formula & symmetry & system & functional & remark & result \\
\hline
monoclinic AuSbSe & C2/c, #15 & gold-197 Mössbauer spectra & r²SCAN+rVV10 & - & nuclear quadrupole splitting of Au 2.95 mm/s; Vzz(Au) 26.8 ×10²¹ V/m²; asymmetry parameter η of the Au EFG tensor 0.47 \\
C13H10N4O4 & P-1 & - & r²SCAN+rVV10 shifted to the HSE06 gap & - & V-number 3.5 \\
orthorhombic TiV₂Ir & Ama2, #40 & iridium-193 Mössbauer spectra & r2SCAN & - & nuclear quadrupole splitting of Ir 0.42 mm/s; Vzz(Ir) 2.72 ×10²¹ V/m²; asymmetry parameter η of the Ir EFG tensor 0.17 \\
orthorhombic K₂Li₁₄Zr₃O₁₄ & Immm, #71 & - & r2SCAN & - & electron polaron effective mass 2.3 m0 \\
MgS(100) (Fm3̄m) on top of Ba₂BiSbO₆(011̄2) (R3̄) & - & - & r²SCAN+rVV10 with HSE06 band edges & - & VBO (MgS − Ba₂BiSbO₆) 0.05 eV; CBO (MgS − Ba₂BiSbO₆) 1.29 eV \\
tetragonal YVPd₆ & P4/mmm, #123 & - & r²SCAN + SOC & - & vanadium orbital moment m_orb for S ∥ c -0.002 μB; orbital contribution to the V magnetic moment with spins oriented along the a axis 0.006 μB \\
Cu2AuSiS4 & I-42m & - & r2SCAN & - & Au NQCC (absolute value) 135 MHz; highest Au NQR frequency 67.6 MHz \\
triclinic C₆H₂₀CuMnO₁₆ & P1̄, #2 & - & r²SCAN + SOC & - & μ_orb of Cu (spins ∥ [1 −0.54 0.07]) 0.027 μB; μ_orb of Cu (spins ∥ [0.85 1 0.94]) 0.026 μB \\
Zr3TiSb2 & Immm & - & r2SCAN & - & Néel transition temperature 280 K; maximum magnon velocity v_max 170 km/s \\
tetragonal Mg₂PdAu₄Zn & P4/mmm, #123 & - & r2SCAN & - & Au NQCC (absolute value) 111 MHz; highest Au NQR frequency 59.0 MHz \\
rhombohedral MgIrF₆ & R3̄, #148 & iridium-193 Mössbauer spectra & r2SCAN & - & nuclear quadrupole splitting of Ir 7.00 mm/s; Vzz(Ir) 45.4 ×10²¹ V/m²; asymmetry parameter η of the Ir EFG tensor 0.00 \\
monoclinic PtIrS₄ & C2/m, #12 & - & r²SCAN+rVV10 & - & Vzz(Ir) 12.8 ×10²¹ V/m²; asymmetry parameter η of the Ir EFG tensor 0.11; Ir NQCC (absolute value) 254 MHz; highest Ir NQR frequency 127 MHz \\
BaCu2S2 & Pnma & - & r²SCAN + SOC & - & Seebeck tensor component Saa at 600 K without doping -328 μV/K; Seebeck coefficient Sb of the undoped material at 600 K -328 μV/K; thermopower S (undoped, c direction, 600 K) 606 μV/K \\
orthorhombic strontium imide & Pnma, #62 & H vacancy, under the most favorable growth conditions for the defect & r²SCAN with HSE06 band edges & - & defect formation energy E^f for a mid-gap Fermi level 0.82 eV \\
hexagonal Mg₃RhIr₂Sn₃ & P6̄2m, #189 & iridium-193 Mössbauer spectra & r2SCAN & - & nuclear quadrupole splitting of Ir 1.55 mm/s; Vzz(Ir) 10.0 ×10²¹ V/m²; asymmetry parameter η of the Ir EFG tensor 0.00 \\
tetragonal CoRhIr₆ & P4/mmm, #123 & - & r²SCAN + SOC & - & orbital contribution to the Co magnetic moment with spins oriented along the a axis 0.067 μB; orbital contribution to the Rh magnetic moment with spins oriented along the a axis -0.018 μB; cobalt orbital moment m_orb for S ∥ c 0.057 μB; rhodium orbital moment m_orb for S ∥ c 0.009 μB \\
orthorhombic MoIr₂Zn₂ & Cmmm, #65 & - & r2SCAN & - & Ir NQCC (absolute value) 279 MHz; highest Ir NQR frequency 141 MHz \\
inverse Heusler Fe₂NiSi & - & - & r2SCAN & - & first (lowest) plasmon energy 18.64 eV \\
Mg(V₀.₁₂₅Al₀.₈₇₅)₂O₄ & Fd3̄m, #227 & random solid solution & r²SCAN+U & - & enthalpy of formation -3.25 eV per atom \\
Ti6AuBi & Pm-3 & 197Au Mössbauer spectrum & r2SCAN & - & nuclear quadrupole splitting of Au -0.11 mm/s; Vzz(Au) -1.04 ×10²¹ V/m²; asymmetry parameter η of the Au EFG tensor 0.00 \\
trigonal CoAlIrO₆ & P3̄1c, #163 & iridium-193 Mössbauer spectra & r2SCAN & - & nuclear quadrupole splitting of Ir 1.31 mm/s; Vzz(Ir) 8.07 ×10²¹ V/m²; asymmetry parameter η of the Ir EFG tensor 0.57 \\
rhombohedral bismuth magnesium titanate & R3, #146 & - & r2SCAN & - & root-mean-square displacement of Bi along one axis at 0 K 0.033 Å; root-mean-square displacement of Mg along one axis at 0 K 0.049 Å; root-mean-square displacement of Ti along one axis at 0 K 0.039 Å; root-mean-square displacement of O along one axis at 0 K 0.058 Å \\
amorphous Sb20Ge5Se58S17 & - & - & r²SCAN+rVV10 & - & mean number of nearest neighbours 2.330 \\
Cu2VS4 & P-42m & - & r²SCAN+rVV10 & - & energy above the convex hull 98 meV/atom; cohesive energy 4.23 eV per atom; DOS at the Fermi level 0.58 per eV per atom; Sommerfeld constant without mass enhancement 9.52 mJ/(mol K²); density ρ 3.55 g/cm3 \\
rhombohedral Ba₂Pt₆GeB & R3̄m, #166 & - & r2SCAN & - & Vzz(Pt) -18.5 ×10²¹ V/m²; asymmetry parameter η of the Pt EFG tensor 0.16 \\
orthorhombic AuSnIrS₃ & Cmcm, #63 & iridium-193 Mössbauer spectra & r2SCAN & - & nuclear quadrupole splitting of Ir -1.71 mm/s; Vzz(Ir) -9.70 ×10²¹ V/m²; asymmetry parameter η of the Ir EFG tensor 0.96 \\
tetragonal LaAu₄Cd₂ & I4/mmm, #139 & gold-197 Mössbauer spectra & r2SCAN & - & nuclear quadrupole splitting of Au 1.08 mm/s; Vzz(Au) 10.2 ×10²¹ V/m²; asymmetry parameter η of the Au EFG tensor 0.03 \\
Ag₃Sn(001) (Pmmn)/Pd₁₆S₇(110) (I4̄3m) interface & - & - & r²SCAN+rVV10 & the work of separation and contact potential missed their lab checks & contact potential Vc -0.61 eV \\
MoSi2N4 on Bi2Te2Se & - & - & HSE06 with a spin-orbit shift & - & theoretical energy gap of Bi₂Te₂Se 0.506 eV; theoretical energy gap of MoSi₂N₄ 2.396 eV \\
trigonal copper gallium ditelluride & P3m1, #156 & - & HSE06 + SOC & - & S_undoped(300 K) with DOS scattering -12 μV/K; S_undoped(600 K) with DOS scattering -30 μV/K; S_undoped(900 K) with DOS scattering -27 μV/K \\
Sr12Pd6In & Im-3 & - & r2SCAN & - & Vzz(Sr) 3.94 ×10²¹ V/m²; asymmetry parameter η of the Sr EFG tensor 0.43; Sr NQCC (absolute value) 29.1 MHz; highest Sr NQR frequency 4.77 MHz; Vzz(Pd) -6.00 ×10²¹ V/m²; asymmetry parameter η of the Pd EFG tensor 0.83 \\
Y5IrS4 & I4/mmm & - & r2SCAN & - & Vzz(Ir) 13.5 ×10²¹ V/m²; asymmetry parameter η of the Ir EFG tensor 0.00; Ir NQCC (absolute value) 267 MHz; highest Ir NQR frequency 133 MHz \\